First-principles data

1. tetragonal (P42/nmc) HfO2 with uncompensated vacancies on 4.69% of the O sites, stress-free, Hf32O61 cell: r2SCAN (remark: the same calculation in r2SCAN+rVV10 missed its lab check; the tetragonal cell is distorted, and is tetragonal only on average; the cell is held, and may deform if free) εr^S (static, mean) 48.7, lowest principal clamped static permittivity ε^S 18.6, ε2^S (static, ε1^S ≤ ε2^S ≤ ε3^S, principal values) 57.2, largest principal static εr at constant strain 70.2